Computed values

a mean-field microkinetic model on r2SCAN+rVV10//rev-vdW-DF2 (worse than guessing on published processes) gives thermal ALD of PtSi on Si-terminated PtSi(011) (axes b < a < c) from Pt(MeCp)(CH3)3, then SiHCl3, then H2 (doses: 10 Pa for 2 s then 100 Pa for 10 s then 100 Pa for 10 s, with 5 s purges) (remark: this model missed its lab check; growth from the precursor alone may be false; the model has no sink for the precursor's carbon, so any that stays limits growth; saturation is unsure, as dense layers rebuild the surface; no growth of PtSi; that may be false, as this functional puts deposition too far uphill) a net Pt GPC at 100 °C of 0.00 atoms/nm², a net Si GPC at 100 °C of 0.00 atoms/nm², a net Pt GPC at 200 °C of 0.00 atoms/nm² and a net Si GPC at 200 °C of 0.00 atoms/nm².
a mean-field microkinetic model on r2SCAN+rVV10//rev-vdW-DF2 (worse than guessing on published processes) predicts that thermal ALD of Pt on Pt(111) from Pt(acac)2, then N2O (doses: 10 Pa for 2 s then 100 Pa for 10 s, with 5 s purges, acac: acetylacetonate) (remark: this model missed its lab check; the model has no sink for the precursor's carbon, so any that stays limits growth; self-limited growth, with solid C favoured) has a net Pt GPC at 300 °C of 1.7 atoms/nm² and a net Pt GPC at 400 °C of 1.5 atoms/nm².